Computed values

crystal & symmetry & case & theory & remark & result \\
\hline
GeSi$_{3}$ & P$\bar{4}$m2, #115 & N interstitial defect, atomically ordered alloy & G0W0 from r2SCAN + r2SCAN relaxation energies & a lower state may be missing; not converged with the cell's size; not checked against measurements & trap level E$_{t}$ − E$_{v}$ (+1/0) 0.21 eV; trap level E$_{t}$ − E$_{v}$ (0/-1) 0.77 eV \\
amorphous Si$_{3}$N$_{4}$ film surface with NH$_{2}$ and NH site densities of 4.3 and 4.3 nm⁻², respectively & - & reaction N-H* + Hf(MeCp)2Me2 → N-Hf(MeCp)2Me* + CH4 (Hf(MeCp)2Me2 = dimethylbis(methylcyclopentadienyl)hafnium) at a full inhibitor layer of acetylacetone (enol) (bound by Hacac + NH2* → C5H7O2* + NH3; 3.4 per nm²), less one molecule per cell,, surface cell area 1.16 nm² & r2SCAN+rVV10 & not checked against measurements; a spectator ligand has slipped on or left its metal; its edge-sharing tetrahedra may be unusually reactive; one patch of a glass that a learned potential made; the slab has a lower form & ΔE$_{r}$ for forming the adsorbed products from the non-interacting reactants 1.09 eV \\
a-Al$_{2}$O$_{3}$ (7.2 OH/nm²) & - & reaction O-H* + WCl5 → O-WCl4* + HCl at a full inhibitor layer of acetylacetone (enol) (bound by Hacac + OH* → C5H7O2* + H2O; 3.6 per nm²), surface cell area 1.11 nm² & optB88-vdW//r2SCAN+rVV10 & not checked against measurements; a surface atom is drawn up, over an unknown barrier; an unconfirmed saddle; one patch of a glass that a learned potential made; the slab has a lower form & energy of the transition state with respect to the separated reactants 0.75 eV; E$_{a}$ from the adsorbed state 1.65 eV; change in transition-state energy on inhibition, inhibited minus uninhibited, most favourable site on each surface 2.15 eV \\
α-cristobalite SiO$_{2}$ (101) with a trimethylsiloxy grafting density of 2.4 nm⁻² and a surface OH density of 2.4 nm⁻² & - & surface C atom (bonded to 3 H, and to Cl of the adsorbate; 0.4 Å below the adsorbate-free surface's top heavy atom) beside reacted ClF3 (split into CH3Cl (with CH3 from the slab, with no bond to the surface), CH3F (with CH3 from the slab, with no bond to the surface) and 2 × F (on Si)), θ = 0.61 nm⁻² & r2SCAN ΔSCF on r2SCAN+rVV10 geometries & its lab check passed, but had no case like this; one of several forms of this termination; other products may be lower & E$_{B}$(C 1s) (adsorbate-free surface E$_{vac}$ = 0, calibrated to one experimental line) 290.91 eV \\
oxygen monovacancy in a TiN(111)/Hf$_{0.5}$Zr$_{0.5}$O$_{2}$ (orthorhombic)/TiN(111) trilayer containing 5.6 surplus O atoms per nm² & - & 6.3×10¹³ defects/cm² in orthorhombic Hf$_{0.5}$Zr$_{0.5}$O$_{2}$, on sites bonded to 2 Hf and 2 Zr, 4.0 Å from the electrode's outermost atomic layer at interface 2 & DFT (r2SCAN) & one site in one model & number of electrons donated to the metal gate by the defect, Bader partitioning 0.00; d$_{min}$(Zr–Hf) across the vacancy 3.38 Å \\
the aqueous reaction H3PO4 + GaCl2(PH2)(H2O) → P(O)(OH)2(OGaCl2(H2O)) + PH3 & - & undissociated molecules at 1 mol/L in pure water, no explicit solvent & ωB97M-V/C-PCM//B3LYP-D4 & checked against only a few measurements & ΔG$_{rxn}$ at 25 °C -45.5 kJ/mol \\
TaCl4 adsorbed on Si-terminated TaSi2(10-12) & - & - & optB88-vdW//rev-vdW-DF2 & the same calculation in rev-vdW-DF2 missed its lab check on binding energies; some starts fell apart, so it may be short-lived & ΔG$_{ads}$ (harmonic approximation, 200 °C, 10 Pa) -0.94 eV; ΔG$_{ads}$ (harmonic approximation, 300 °C, 10 Pa) -0.64 eV; ΔG$_{ads}$ (harmonic approximation, 400 °C, 10 Pa) -0.36 eV \\
gas-phase reaction RuCp(allyl)(CO) → RuCp(CO) + allyl & - & - & ωB97M(2)//PBE0-D3(BJ) & not checked against measurements; far from the other functionals & BDE at 298 K 391.4 kJ/mol \\